DFT results

At the harmonic transition-state theory on RPBE//rev-vdW-DF2 level, HCOOH(ads) → COOH(ads) + H(ads) on Ir(111) at a CH₂CHCH₂ precoverage of 2.9 nm⁻² (1.03 nm² surface supercell) shows a 300 °C reverse rate constant per site at unit coverages, log10(k/s⁻¹) of 0.0.